Computed values

Compound	System	Method	Remark	⁷¹Ga C_Q [MHz]
low-density a-InGaZnO<sub>4</sub> model with ρ = 4.75 g·cm⁻³	Ga atom (bonded to 4 O; 3.55 Å from the defect) at an O vacancy holding one H (charge -1; as H on metal; the missing O was bonded to 2 In and 1 Ga; nearest metals Ga at 1.7 Å, In at 2.6 Å, Ga at 3.2 Å, Zn at 3.3 Å and In at 3.5 Å)	HSE06 on r2SCAN geometries	such values missed their lab check; a learned potential made the glass; it may ionize in a larger cell; metals trap two of the electrons, and in HSE06 such forms are almost never as stable as charge +1	-18.1